Nb9O21(PO4) (C2), (11-1) surface by r²SCAN → E_surf 1.0 J m⁻²
ScCuSb(0001) surface (R3m) by r²SCAN → E_surf 1.2 J m⁻²
chalcopyrite BeSnP2(110) surface by r²SCAN → E_surf 1.0 J m⁻²
W2Be17(01-12) surface (R-3m) by r2SCAN+rVV10 → E_surf 2.8 J m⁻²
Ru2ZnSn (P63/mmc), (0001) surface by r2SCAN+rVV10 → E_surf 1.7 J m⁻²
IrSnSb (F-43m), (331) surface by r²SCAN → E_surf 0.7 J m⁻²
AgPb4V3O12(10-11) surface (P63) by r²SCAN → E_surf 0.4 J m⁻²
ReN2H(10-13) surface (P63mc) by r2SCAN+rVV10 → E_surf 2.2 J m⁻²
MgZnHfO4(100) surface (P4122) by r²SCAN → E_surf 1.4 J m⁻²
W4Ni2Rh3Ir7 (Pm), (201) surface, no spin by r²SCAN → E_surf 3.0 J m⁻²
CaYSi2Te6 (P21), (010) surface by r2SCAN+rVV10 → E_surf 0.4 J m⁻²
LaCu3(01-15) surface (R-3m) by r2SCAN+rVV10 → E_surf 1.4 J m⁻²
BaPd5(30-31) surface (P6/mmm) by r²SCAN → E_surf 1.2 J m⁻²
chalcopyrite GaSb0.5As0.5(102) surface by r2SCAN+rVV10 → E_surf 0.8 J m⁻²
SrV2O5(101) surface (Pmmn) by r²SCAN → E_surf 0.8 J m⁻²
ordered Mg0.75Zn1.25PtO4(10-1) surface (P2/m) by r²SCAN → E_surf 1.3 J m⁻²